Simulation summary

GGA-PBEsol predicts that the (001) surface of V2Rh3 in Immm (6.9 Å thick) has a WF of 4.30 eV.

r²SCAN gives a Li-on-Co substitution in Co2FeAl in Fm-3m (dopant: Li, 25%) a N(E) within ~0.4 eV of E_F of 0.403 states/eV per atom, a spin polarisation in the vicinity of the Fermi level of -19.57 %, a total spin magnetic moment of the cell of 8.948 Bohr magnetons and a largest on-site spin moment of 2.905 Bohr magnetons.

LDA+U gives the (001) surface of Ni2PtF8 in C2/m (4.2 Å thick) (remark: not the ground state) a conduction band minimum below the vacuum level of 5.75 eV.

HSE06 predicts that RbPdCuF5 in Imma has a N(E) within ~0.4 eV of E_F of 0.000 states/eV per atom and a largest on-site spin moment of 0.862 Bohr magnetons.

SCAN gives I substituting for Te (site 1 of 2) in La8GeP3Te4 in R-3m (1 in 8) a N(E) within ~0.4 eV of E_F of 0.392 states/eV per atom.

r²SCAN predicts that a Ru-on-Ir substitution (site 1 of 2) in Sc2Ir3Rh3B4 in P2/m (sublattice concentration 1/6) has a N(E) within ~0.4 eV of E_F of 0.305 states/eV per atom, a spin polarisation in the vicinity of the Fermi level of 15.82 % and a largest on-site spin moment of 0.221 Bohr magnetons.

GGA-PBEsol gives a Ta-on-Ga substitution in GaSb-I (dopant: Ta, 6.25%) a total spin magnetic moment of the cell of 1.931 Bohr magnetons and a largest on-site spin moment of 1.013 Bohr magnetons.

HSE06+D3(BJ) predicts that a Bi-on-Hf substitution in HfCl2Br2 in P2/c (sublattice concentration 1/6) has a calculated max. energy gap near E_F of 3.570 eV, a calculated occupied-unoccupied gap of 0.626 eV, a total spin magnetic moment of the cell of 1 Bohr magnetons and a largest on-site spin moment of 0.205 Bohr magnetons.

HSE06+D3 predicts that a sheet of TaTe4I in P-1 (1 ML) has a conduction band minimum below the vacuum level of 4.50 eV.

r²SCAN predicts that the (11-20) surface of Rb2K2CdP2 in R-3m (11.6 Å thick) has a surface energy per unit area of 0.27 J m⁻².

r2SCAN+rVV10 predicts that a neutral Hg vacancy in HgZnTe2 in Pna21 (32-atom cell, from the pure elements) (remark: doubtful: it includes the strain energy of another functional's geometry) has a ΔE_f of 1.87 eV.

GGA-PBEsol predicts that a (10-10) film of Fe2Ge (~11 Å thick, outermost Fe replaced by Pt) has a net magnetization of 1.19 Bohr magnetons per atom.

AM05 predicts that KMnF3 in I4/mcm has a calculated max. energy gap near E_F of 2.710 eV and a calculated occupied-unoccupied gap of 2.710 eV.

r²SCAN predicts that Mg4Ga2N in I41/amd has an E_form of -0.43 eV per atom.

PET-OMat-S (machine-learned potential) gives the (10-11) surface of YTi6Sn4 in R-3m (4.8 Å thick) a surface energy per unit area of 1.35 J m⁻².

MGGAC predicts that a neutral Ti vacancy in CrTi2ZrN4 in I4/mmm (32-atom cell) has a N(E) within ~0.4 eV of E_F of 0.366 states/eV per atom, a spin polarisation in the vicinity of the Fermi level of 10.66 %, a total spin magnetic moment of the cell of 10.64 Bohr magnetons and a largest on-site spin moment of 2.708 Bohr magnetons.